Calculated properties

* reaction [Ni(NH3)2(H2O)4]²⁺ + NH3 ⇌ [Ni(NH3)3(H2O)3]²⁺ + H2O in aqueous solution: r2SCAN-D4/SMD//B3LYP-D4 with no outer waters (remark: the same calculation in ωB97M-V/SMD missed its lab check; the method's mean absolute error on like measurements is 8.8 log units) lg K for complex formation at 25 °C 4.3
* aqueous complex formation ([Ru(H2O)6]^2+ + C2H3O2^- = [Ru(C2H3O2)(H2O)5]^+ + H2O), ligand, in any protonation state: acetate: PBE0-D3(BJ)/SMD//B3LYP-D4 with 12 explicit outer waters (remark: the same calculation in ωB97M-V/SMD missed its lab check; the method's mean absolute error on like measurements is 2.2 log units; a structure keeps a stray imaginary mode) lg K for complex formation at 25 °C 4.2
* the aqueous equilibrium [Ni(C2H4NO2)(H2O)4]⁺ + C2H4NO2⁻ ⇌ [Ni(C2H4NO2)2(H2O)2] + 2 H2O, ligand, in any protonation state: glycinate: ωB97M-V/SMD//B3LYP-D4 with 12 explicit outer waters (remark: this method missed its lab check; the method's mean absolute error on like measurements is 1.8 log units) lg K for complex formation at 25 °C 3.8, standard reaction Gibbs energy at 25 °C -21.8 kJ/mol
* aqueous complex formation ([Al(H3SiO4)(H2O)5]^2+ + H3SiO4^- = [Al(H3SiO4)2(H2O)4]^+ + H2O), ligand, in any protonation state: silicate: r2SCAN-D4/SMD//B3LYP-D4 with no outer waters (remark: the same calculation in ωB97M-V/SMD missed its lab check; the method's mean absolute error on like measurements is 8.8 log units) lg K for complex formation at 25 °C 17.2
* the aqueous equilibrium [Ru(H2O)6]³⁺ + C2H3N ⇌ [Ru(C2H3N)(H2O)5]³⁺ + H2O, ligand, in any protonation state: acetonitrile: r2SCAN-D4/SMD//B3LYP-D4 with no outer waters (remark: the same calculation in ωB97M-V/SMD missed its lab check; the method's mean absolute error on like measurements is 8.8 log units) lg K for complex formation at 25 °C 6.9
* the aqueous equilibrium [Hg(H2O)6]²⁺ + C3H3N2⁻ ⇌ [Hg(C3H4N2)(OH)(H2O)2]⁺ + 3 H2O, ligand, in any protonation state: pyrazole: ωB97M-V/SMD//B3LYP-D4 with 12 explicit outer waters (remark: this method missed its lab check; the method's mean absolute error on like measurements is 1.8 log units; a structure keeps a stray imaginary mode) lg K for complex formation at 25 °C 13.8, standard reaction Gibbs energy at 25 °C -78.7 kJ/mol
* displacement of one H2O from aqueous [La(H2O)9]³⁺ by C3H2O4²⁻ to form [La(C3H2O4)(H2O)8]⁺, ligand, in any protonation state: malonate: LC-ωPBE-D3(BJ)/SMD//B3LYP-D4 with no outer waters (remark: the same calculation in ωB97M-V/SMD missed its lab check; the method's mean absolute error on like measurements is 8.8 log units) lg K for complex formation at 25 °C 8.2
* conversion of aqueous [Cu(H2O)6]²⁺ to [Cu(HS)(H2O)4]⁺ with uptake of one HS⁻ and loss of 2 H2O, ligand, in any protonation state: sulfide: ωB97M-V/SMD//B3LYP-D4 with 12 explicit outer waters (remark: this method missed its lab check; the method's mean absolute error on like measurements is 1.8 log units) lg K for complex formation at 25 °C 7.2, standard reaction Gibbs energy at 25 °C -41.2 kJ/mol
* the aqueous equilibrium [VOF3(H2O)]⁻ + F⁻ ⇌ [VOF4]²⁻ + H2O: LC-ωPBE-D3(BJ)/SMD//B3LYP-D4 with no outer waters (remark: the same calculation in ωB97M-V/SMD missed its lab check; the method's mean absolute error on like measurements is 8.8 log units) lg K for complex formation at 25 °C 10.8
* reaction [PbF(H2O)3]⁺ + F⁻ ⇌ [PbF2(H2O)] + 2 H2O in aqueous solution: ωB97M-V/C-PCM//B3LYP-D4 with no outer waters (remark: the same calculation in ωB97M-V/SMD missed its lab check) lg K for complex formation at 25 °C 16.0
* aqueous equilibrium [Ag(CN)2]⁻ + CN⁻ ⇌ [Ag(CN)3]²⁻, ligand, in any protonation state: cyanide: LC-ωPBE-D3(BJ)/SMD//B3LYP-D4 with no outer waters (remark: the same calculation in ωB97M-V/SMD missed its lab check; the method's mean absolute error on like measurements is 8.8 log units) lg K for complex formation at 25 °C 2.3
* the aqueous equilibrium [In(H2O)6]³⁺ + C3H6NO3⁻ ⇌ [In(C3H6NO3)(H2O)4]²⁺ + 2 H2O, ligand, in any protonation state: L-serinate: ωB97M-V/SMD//B3LYP-D4 with no outer waters (remark: this method missed its lab check; the method's mean absolute error on like measurements is 8.1 log units) lg K for complex formation at 25 °C 19.0, standard reaction Gibbs energy at 25 °C -108.4 kJ/mol